Calculated properties

Ni6O7 (R-3) by r2SCAN -> formation energy -1.1 eV/atom